Calculated properties

Tl$_{3}$U$_{2}$PuSe$_{6}$ in C2/m by r2SCAN+rVV10 -> mean Bader basin volume (Tl) 31.2 Å³, mean Bader basin volume (U) 22.4 Å³, mean Bader basin volume (Pu) 22.2 Å³, mean Bader basin volume (Se) 33.1 Å³
Ca$_{2}$LaPd$_{9}$ in R$\bar{3}$m by r2SCAN meta-GGA -> mean Bader basin volume (Ca) 13.4 Å³, mean Bader basin volume (La) 21.2 Å³, mean Bader basin volume (Pd) 19.4 Å³
La$_{6}$Rh$_{2}$IrN in R3 by r2SCAN meta-GGA -> mean Bader basin volume (La) 26.8 Å³, mean Bader basin volume (Rh) 33.3 Å³, mean Bader basin volume (Ir) 33.4 Å³, mean Bader basin volume (N) 17.2 Å³
K2PbPaS4 in P2/m by r2SCAN+rVV10 -> mean Bader basin volume (K) 21.3 Å³, mean Bader basin volume (Pb) 24.9 Å³, mean Bader basin volume (Pa) 20.8 Å³, mean Bader basin volume (S) 33.2 Å³
YMo$_{2}$Si$_{2}$C in P4/mmm by r2SCAN meta-GGA -> mean Bader basin volume (Y) 15.0 Å³, mean Bader basin volume (Mo) 15.1 Å³, mean Bader basin volume (Si) 18.4 Å³, mean Bader basin volume (C) 11.2 Å³
La3Pt2Al4 in C2/m by r2SCAN meta-GGA -> mean Bader basin volume (La) 24.2 Å³, mean Bader basin volume (Pt) 36.2 Å³, mean Bader basin volume (Al) 17.1 Å³
Ga2SbTe4 in P4/nnc by r2SCAN+rVV10 -> mean Bader basin volume (Ga) 16.7 Å³, mean Bader basin volume (Sb) 31.1 Å³, mean Bader basin volume (Te) 39.8 Å³
Ti$_{4}$Ni$_{2}$P$_{3}$ in Amm2 by r2SCAN meta-GGA -> mean Bader basin volume (Ti) 10.1 Å³, mean Bader basin volume (Ni) 12.0 Å³, mean Bader basin volume (P) 17.8 Å³
C$_{12}$H$_{8}$CuIN$_{4}$ in P$\bar{1}$ by r2SCAN+rVV10 -> mean Bader basin volume (Cu) 14.2 Å³, mean Bader basin volume (C) 10.2 Å³, mean Bader basin volume (N) 17.7 Å³, mean Bader basin volume (H) 6.0 Å³, mean Bader basin volume (I) 48.0 Å³
Au7Zn3 in C2/m by r2SCAN meta-GGA -> mean Bader basin volume (Au) 18.7 Å³, mean Bader basin volume (Zn) 11.2 Å³
Gd3InN in Pm-3m by r2SCAN meta-GGA -> mean Bader basin volume (Gd) 19.9 Å³, mean Bader basin volume (In) 41.4 Å³, mean Bader basin volume (N) 14.7 Å³
AmPO$_{4}$ in P2$_{1}$/c by r2SCAN meta-GGA -> mean Bader basin volume (Am) 16.8 Å³, mean Bader basin volume (P) 2.7 Å³, mean Bader basin volume (O) 13.4 Å³
Hf$_{4}$Pd$_{15}$In in P4/mmm by r2SCAN meta-GGA -> mean Bader basin volume (Hf) 12.4 Å³, mean Bader basin volume (Pd) 16.8 Å³, mean Bader basin volume (In) 14.9 Å³
C$_{24}$H$_{14}$F$_{12}$N$_{4}$O$_{8}$Rh$_{2}$ in P$\bar{1}$ by r2SCAN+rVV10 -> mean Bader basin volume (Rh) 13.0 Å³, mean Bader basin volume (C) 8.2 Å³, mean Bader basin volume (O) 14.8 Å³, mean Bader basin volume (N) 17.7 Å³, mean Bader basin volume (H) 6.6 Å³, mean Bader basin volume (F) 15.2 Å³
Y3FeAlS7 in P63 by r2SCAN meta-GGA -> mean Bader basin volume (Y) 14.5 Å³, mean Bader basin volume (Fe) 10.6 Å³, mean Bader basin volume (Al) 4.9 Å³, mean Bader basin volume (S) 26.7 Å³
Zr$_{6}$CuZn$_{5}$ in Immm by r2SCAN meta-GGA -> mean Bader basin volume (Zr) 16.7 Å³, mean Bader basin volume (Cu) 19.0 Å³, mean Bader basin volume (Zn) 19.8 Å³
Sr$_{4}$Ir$_{2}$In$_{3}$ in C2/m by r2SCAN meta-GGA -> mean Bader basin volume (Sr) 23.8 Å³, mean Bader basin volume (Ir) 32.6 Å³, mean Bader basin volume (In) 35.6 Å³
TlCuFeBr5 in C2/c by r2SCAN+U+rVV10 -> mean Bader basin volume (Tl) 31.2 Å³, mean Bader basin volume (Cu) 12.7 Å³, mean Bader basin volume (Fe) 14.0 Å³, mean Bader basin volume (Br) 35.0 Å³
V$_{6}$MoCr$_{5}$ in Cmmm by r2SCAN meta-GGA -> mean Bader basin volume (V) 11.4 Å³, mean Bader basin volume (Mo) 18.3 Å³, mean Bader basin volume (Cr) 13.9 Å³
SnCdPbCl₆ in P4₂nm, no. 102 by r2SCAN+rVV10 -> mean Bader basin volume (Pb) 24.4 Å³, mean Bader basin volume (Cd) 16.0 Å³, mean Bader basin volume (Sn) 22.5 Å³, mean Bader basin volume (Cl) 33.6 Å³
Sc$_{5}$Ni$_{4}$Au in P4/mmm by r2SCAN meta-GGA -> mean Bader basin volume (Sc) 10.9 Å³, mean Bader basin volume (Ni) 20.7 Å³, mean Bader basin volume (Au) 26.1 Å³
Cs$_{2}$Au$_{2}$SnS$_{4}$ in Fddd by r2SCAN+rVV10 -> mean Bader basin volume (Cs) 36.8 Å³, mean Bader basin volume (Au) 28.2 Å³, mean Bader basin volume (Sn) 17.4 Å³, mean Bader basin volume (S) 29.7 Å³
PtBi$_{4}$ in C2/c by r2SCAN+rVV10 -> mean Bader basin volume (Pt) 24.8 Å³, mean Bader basin volume (Bi) 32.0 Å³
LiYMo$_{3}$O$_{8}$ in P3m1 by r2SCAN+U -> mean Bader basin volume (Li) 2.7 Å³, mean Bader basin volume (Y) 13.2 Å³, mean Bader basin volume (Mo) 10.7 Å³, mean Bader basin volume (O) 14.0 Å³
TiNi$_{5}$Ge in P4/mmm by r2SCAN meta-GGA -> mean Bader basin volume (Ti) 8.9 Å³, mean Bader basin volume (Ni) 12.4 Å³, mean Bader basin volume (Ge) 13.9 Å³
Y2ScIr4Ga3 in P-4m2 by r2SCAN meta-GGA -> mean Bader basin volume (Y) 15.5 Å³, mean Bader basin volume (Sc) 10.6 Å³, mean Bader basin volume (Ir) 25.3 Å³, mean Bader basin volume (Ga) 14.3 Å³
ordered Mg$_{0.75}$Zn$_{0.25}$Pd$_{3}$ in P4/mmm by r2SCAN meta-GGA -> mean Bader basin volume (Mg) 5.3 Å³, mean Bader basin volume (Pd) 17.8 Å³, mean Bader basin volume (Zn) 11.2 Å³
C$_{19}$H$_{18}$O in Cc by r2SCAN+rVV10 -> mean Bader basin volume (C) 10.6 Å³, mean Bader basin volume (H) 6.7 Å³, mean Bader basin volume (O) 18.9 Å³
Mg2Rh3Si in Cmmm by r2SCAN meta-GGA -> mean Bader basin volume (Mg) 5.0 Å³, mean Bader basin volume (Rh) 20.6 Å³, mean Bader basin volume (Si) 10.9 Å³
RbK2GaSb2 in Ibam by r2SCAN+rVV10 -> mean Bader basin volume (Rb) 33.6 Å³, mean Bader basin volume (K) 26.1 Å³, mean Bader basin volume (Ga) 20.3 Å³, mean Bader basin volume (Sb) 59.9 Å³
ZrNi$_{2}$Ga$_{4}$ in Pnma by r2SCAN meta-GGA -> mean Bader basin volume (Zr) 14.5 Å³, mean Bader basin volume (Ni) 14.3 Å³, mean Bader basin volume (Ga) 14.9 Å³
LaAg$_{2}$In$_{3}$ in Immm by r2SCAN meta-GGA -> mean Bader basin volume (La) 23.8 Å³, mean Bader basin volume (Ag) 23.4 Å³, mean Bader basin volume (In) 25.3 Å³